TaIr in Pmma, vanadium replacing iridium (site 2 of 2), 16.7% V substitution; HSE; density of states within about 0.4 eV of the Fermi level: 0.507 states/eV per atom
BaLaBi in I4/mmm; GGA-PBEsol; elastic constant C33: 56.14 GPa; elastic constant C44: 12.22 GPa; Poisson's ratio (Hill average): 0.311; longitudinal speed of sound in a polycrystal: 2.712 km/s; transverse speed of sound in a polycrystal: 1.421 km/s; elastic Debye temperature: 140.6 K
Zn2TiO4 in Fd-3m, neutral Ti vacancy, 28-atom cell; MS-B86bl; net spin moment of the cell: 4 μB; largest spin moment on one atom: 0.628 μB
Zr₇C₃N₄ in Cm, neutral vacancy on the carbon sublattice (site 1 of 3), 42 atoms per supercell; r2SCAN+D3(BJ); density of states within about 0.4 eV of the Fermi level: 0.259 states/eV per atom
Rh₃Ni₄, film with its surfaces parallel to the (001) planes, ~12 Å slab cut parallel to the {100} planes of the cubic parent structure; HSE; magnetic moment: 1.00 μB per atom
K2H6CoP2O8 in C2/m, S substituting for O (2-fold site), 1 in 16; GGA-PBEsol; substitution energy: 2.73 eV
BaIrIn₂ in R3m, (112̄0)-oriented surface, d_slab = 9.3 Å; HSE (remark: doubtful: it includes the strain energy of another functional's geometry); surface energy: 0.74 J/m²
Ni₂CuAl₂ in R3m, (112̄0)-oriented surface, d_slab = 9.3 Å; HSE03 (remark: doubtful: it includes the strain energy of another functional's geometry); surface energy: 1.58 J/m²
CrB-type YGe, (100)-oriented surface, d_slab = 6.4 Å; HSE; density of states within about 0.2 eV of the Fermi level: 0.875 states/eV per atom
AgCuTl₂Cl₆ in I4/mmm; rMS-RPBEl; density of states within about 0.4 eV of the Fermi level: 0.239 states/eV per atom
Ag₂HgSiS₃Se in Cm; GGA-PBEsol (remark: without LO-TO splitting); highest zone-center phonon: 492 cm⁻¹
RbZn₂BO₃Cl₂ in R32, germanium replacing boron, 1-in-4 replacement; HSE; calculated gap between filled and empty levels: 2.235 eV; net spin moment of the cell: 1 μB; largest spin moment on one atom: 0.129 μB
HfZr₂S₆ in R3̄, niobium replacing hafnium, 1-in-4 replacement; optPBE-vdW (remark: doubtful: it includes the strain energy of another functional's geometry); substitution energy: 2.25 eV
LaScBi₂O₆ in R3, tin replacing bismuth (site 2 of 2), 1-in-6 replacement; LDA; net spin moment of the cell: 1 μB; largest spin moment on one atom: 0.327 μB
Cd4ZnHg3Se4Te4 in Cm; MACE-MPA-0+D3(BJ) (machine-learned potential); shear modulus (Hill average): 11.47 GPa; Young's modulus (Hill average): 31.44 GPa; highest zone-centre vibration of the computed cell: 195.5 cm⁻¹; energy of mixing from CdZnSeTe and CdHgSeTe in the R3m structure: -1.693 meV/atom; Poisson's ratio (Hill average): 0.371; longitudinal speed of sound in a polycrystal: 2.952 km/s
PdCuBr₆ in C2/m; vdW-DF2; density of states within about 0.4 eV of the Fermi level: 0.556 states/eV per atom
Zn₄Al₃ in P6₃/m, (0001)-oriented surface, d_slab = 6.9 Å; HSEsol; work function: 4.21 eV
Ca₂CdBi₂ in Cmc2₁, (100)-oriented surface, d_slab = 9.5 Å; vdW-DF2; electron affinity: 4.04 eV
Pb₃Sn₂STe₄ in R3m, (112̄0)-oriented surface, d_slab = 4.4 Å; HSE; electron affinity: 3.36 eV
BaRh₂In₅ in Immm, (010)-oriented surface, d_slab = 15.6 Å; PET-OMAD-S (machine-learned potential); surface energy: 0.89 J/m²
BaCu₂Al in R3̄m, (101̄0)-oriented surface, d_slab = 3.7 Å; GGA-PBEsol; work function: 3.53 eV
ordered Zr₀.₅Ti₀.₅Te₂ in P2/m; r2SCAN+D3(BJ)-ATM; density of states within about 0.4 eV of the Fermi level: 0.390 states/eV per atom
Ac₂S₂Te in P3̄m1, (101̄1)-oriented surface, d_slab = 11.1 Å; HISS; electron affinity: 1.49 eV
Sc₄RhPt₂Zn in R3̄m, (101̄0)-oriented surface, d_slab = 5.3 Å; GGA-PBEsol; work function: 3.46 eV
LiTi₃O₆ in R3; LDA; density of states within about 0.4 eV of the Fermi level: 0.480 states/eV per atom; largest spin moment on one atom: 0.009 μB
Pd₅Ni₇, film with its surfaces parallel to the (100) planes, t_film ≈ 12 Å, surface ∥ parent {10-12}_hex; HSE (remark: doubtful); work function: 4.36 eV
LaY₄Cu₅ in P4/mmm, lutetium replacing yttrium (site 2 of 2), 1-in-16 replacement; optPBE-vdW (remark: doubtful: it includes the strain energy of another functional's geometry); substitution energy: 0.01 eV
La4Sn3 in I-43d, neutral La vacancy, 28-atom cell, Sn-rich; GGA-PBEsol; formation energy: 1.71 eV
Ba₂NH in R3m, carbon replacing nitrogen, 1-in-7 replacement; r²SCAN; lattice constant a: 3.973 Å; lattice constant c: 21.01 Å; mean distance from the doped site to its 6 nearest neighbours: 2.828 Å; change in volume per atom: 1.560 %
ordered GaTe₀.₅S₀.₅ in Cm, zinc replacing gallium (site 1 of 6), 1-in-18 replacement; LDA (remark: doubtful: it includes the strain energy of another functional's geometry); substitution energy: 0.56 eV
ordered In₁.₅Al₀.₅NAs in Cm; r²SCAN; lattice constant a: 14.33 Å; lattice constant b: 3.679 Å; lattice constant c: 6.709 Å
Y3ScAg2 in P4/mmm, (110) surface, 10.1 Å film; HSEsol; calculated band gap: 0.00 eV